According to r2SCAN, a Zn atom (bonded to 4 O; 3.32 Å from the defect) at an O vacancy holding two H (charge +2; as one H on metal and a hydroxyl; the missing O was bonded to 2 In and 1 Zn; nearest metals In at 2.0 Å, In at 2.3 Å, Zn at 2.7 Å, Ga at 3.4 Å and Ga at 3.6 Å) in amorphous InGaZnO4 (remark: such values missed their lab check; a learned potential made the glass; the structure isn't a minimum in HSE06) has a C_Q(⁶⁷Zn) of -25.6 MHz and an electric field gradient asymmetry parameter of 0.82.